Task: estimate the r2SCAN result for CaMg2N2O8 in No. 147 (remark: doubtful).
Answer: harmonic mean of the directional hole effective masses 3.520 m_e

Task: estimate the HISS result for TiNbCN in No. 11.
Answer: average DOS within approximately ±0.2 eV of the Fermi level 0.252 states/eV per atom

Task: estimate the DD-r2SCANH result for cubic double perovskite strontium aluminum niobate (+1% biaxial strain in the (110) plane, other dimensions held).
Answer: theoretical E_gap 5.4 eV

Task: estimate the BLYP result for Y2PbSnO6 in No. 148 (on the lattice of La2PbSnO6).
Answer: theoretical E_gap 2.6 eV

Task: estimate the SevenNet-l3i5 (machine-learned potential) result for In3Ga3AlSb7 in No. 160.
Answer: ΔHf -0.1 eV/atom

Q: What does r2SCAN give for Cu2Co2PtNi in No. 123 (-0.5% biaxial strain in the (001) plane)?
A: The average DOS within approximately ±0.2 eV of the Fermi level is 0.704 states/eV per atom, the spin polarisation of the electronic states near the Fermi level is -50.14 %, the largest local spin magnetic moment μ_spin is 2.042 μ_B, the strain energy is 0.450 meV per atom and the mean in-plane stress (negative in compression) is -1.246 GPa.

Task: estimate the r2SCAN result for Hf4Al2CF in No. 164 (remark: doubtful: two programs disagree under PBEsol).
Answer: average F-site bond length (6 nearest neighbors) 2.507 Å

Q: What does PBEsol give for Zr2Ti2PbSn in I4mm (remark: without LO-TO splitting)?
A: The ω_max(Γ) is 276 cm-1.

Task: estimate the PET-MAD-S 1.6+D3(BJ) (machine-learned potential) result for LiYBr4 in No. 12.
Answer: ΔHf -2.2 eV/atom

Q: What does HSE06 give for ordered Al0.5In0.5P0.25As0.75 in No. 12 (+3.6% biaxial strain in the (001) plane, other dimensions held)?
A: The theoretical E_gap is 0.0 eV.

Q: What does SevenNet-0 (machine-learned potential) give for Ti2CB in No. 164?
A: The ΔHf is -0.7 eV/atom.

Task: estimate the MS0 result for MnIr7 in No. 225 (remark: not the ground state).
Answer: average DOS within approximately ±0.2 eV of the Fermi level 0.921 states/eV per atom, spin polarisation of the electronic states near the Fermi level 43.29 % and largest local spin magnetic moment μ_spin 3.209 μ_B

Task: estimate the r2SCAN result for hafnium(IV) oxide in No. 137 (+1.5% uniaxial strain along [001]).
Answer: wavenumber of the lowest-lying optical phonon at the Brillouin zone centre (negative if imaginary) 56.23 cm-1

Q: What does LDA give for ZnY2O4 in No. 227?
A: The mean atomic volume is 14 A^3/atom.

Q: What does SevenNet-0 (machine-learned potential) give for Zn4SSeTe2 in Cm?
A: The mean atomic volume is 26 A^3/atom.

Task: estimate the PBEsol result for ordered Sr0.5Ba0.5O in No. 141.
Answer: mean atomic volume 19 A^3/atom

Task: estimate the PBEsol result for BaRhCoAs2 in No. 119.
Answer: mean atomic volume 20 A^3/atom

Task: estimate the HSE06 result for NaCuHgGeSSe3 in No. 1.
Answer: effective mass of electrons 0.13 m_e

Q: What does r2SCAN+D3(BJ) give for Rb2KI3 in No. 164 (remark: doubtful: it includes the strain energy of another functional's geometry)?
A: The ΔHf is -1.9 eV/atom.

Q: What does r2SCAN give for Ba2AgCuTe2F2 in No. 115 (at 2 GPa)?
A: The lattice constant a is 4.467 Å, the lattice parameter c is 9.299 Å, the theoretical density is 6.617 g cm⁻³, the average nearest-neighbor distance is 2.708 Å, the min. Cu–1NN distance is 2.772 Å and the maximum first-shell bond length around copper is 2.772 Å.

Task: estimate the PET-OMAD-S+D3(BJ) (machine-learned potential) result for Zn2Ga2S5 in No. 164.
Answer: K0 55 GPa

Q: What does PBEsol give for BaPd2 in No. 191?
A: The ΔHf is -0.4 eV/atom.

Task: estimate the PBEsol result for SiGe13 in No. 119.
Answer: K0 69 GPa

Task: estimate the r2SCAN result for GdGaAl3 in No. 42.
Answer: magnetic moment per atom 1.5 μB/atom

Q: What does PBEsol+SOC give for CoNi2Ga in No. 123 (-2% uniaxial strain along [001])?
A: The magnetic moment per atom is 0.5 μB/atom.

Q: What does BLYP+D3 give for Zn3In3AsP2Te3 in No. 8 (remark: doubtful: it includes the strain energy of another functional's geometry)?
A: The ΔHf is -0.4 eV/atom.

Q: What does r2SCAN+D3(BJ) give for FrCsKLaI6 in No. 216?
A: The ΔHf is -2.0 eV/atom.

Task: estimate the PET-MAD-S 1.6 (machine-learned potential) result for LiIrS2 in No. 166.
Answer: ΔHf -0.9 eV/atom

Task: estimate the MACE-MPA-0 (machine-learned potential) result for B20 PdAl (remark: without LO-TO splitting).
Answer: ω_max(Γ) 299 cm-1

Task: estimate the r2SCAN result for In3Al2P3Sb2 in R3m (+1.5% shear strain between [11-20] and [0001]).
Answer: average nearest-neighbor distance 2.537 Å, min. Sb–1NN distance 2.625 Å and maximum first-shell bond length around antimony 2.815 Å

Task: estimate the HSE12 result for V3Au2 in No. 139.
Answer: average DOS within approximately ±0.2 eV of the Fermi level 0.449 states/eV per atom

Task: estimate the HSE06+BSE result for BaBi2ZrO6 in No. 148 (at 4.5 GPa).
Answer: n at 589 nm including e–h interaction 2.393